Simulation summary

* Co2Ag3Ir3 [Amm2], constrained to the Co2Ag3Cu3 lattice: SCAN+rVV10 calculated band gap 0.00 eV
* sodium hexafluorotantalate [P42/mcm], shear strain of +2.25% between the [001] and [110] directions: WC calculated band gap 6.11 eV
* InGa3Al2As2Sb4 [P1]: LDA (remark: doubtful: the gap is so narrow that the bands may be crossed or inverted) calculated band gap 0.13 eV
* Li2Ba7Pb2P12O40 [P-1]: HSE calculated band gap 6.08 eV